Within HSE06, Mn$_{3}$CrSe$_{6}$ in R$\bar{3}$ is found to have a computed bandgap energy of 0.0 eV. Within r²SCAN, Zn$_{2}$TeS in I$\bar{4}$2d (remark: no self-trapped carrier was found) is found to have a STH binding energy of 0.00 eV. La5Sn3 in P63/mcm was studied in r2SCAN+rVV10, where its K$_{0}$ equals 50 GPa. BaTbAgS$_{3}$ in C2/m was studied in HSE06, where its ρ$_{calc}$ equals 5.56 g/cm³ and its energy above the lowest-energy combination of other phases equals 7 meV per atom. Within PBEsol-1/2, HgCdTeSe in R3m is found to have an offset of the smallest direct gap above the band gap calculated with PBEsol-1/2 of 0.00 eV. Within revTPSS, the hydrogen interstitial (H$_{\mathrm{i}}$) in theta-CuAl$_{2}$ is found to have a change in total magnetic moment of the cell on adding one H atom of 0.00 μ_B. Within r2SCAN+rVV10, CsCl$_{2}$F in P4/mmm is found to have a magnetic moment per atom of 0.0 Bohr magnetons per atom. Bi$_{3}$O$_{3}$S in R$\bar{3}$ was studied in r2SCAN+rVV10, where its magnetic moment per atom equals 0.0 Bohr magnetons per atom.